Within hybrid DFT (HSE06), a Zr atom (bonded to 7 O at 1.99 to 2.70 Å; 6.2 Å from the defect's centre; 1.3 Å into the orthorhombic Hf0.5Zr0.5O2 from the interface) at interstitial H (charge +1; 2.1 Å into the amorphous SiO2 from the interface) in a stack of o-Hf₀.₅Zr₀.₅O₂(100)/a-SiO₂ heterostructure (remark: one small model of the interface; the alloy is an ordered stand-in) is found to have a net charge on Zr from ground-state IAO population analysis of 1.66 e.